First-principles data

Crystal	Space group	Case	Theory	Computed smallest direct gap [eV]
trigonal Ge2SbScSe5	P3m1, No. 156	under uniaxial strain of +1.5% in the [1-100] direction	HSE06	0.986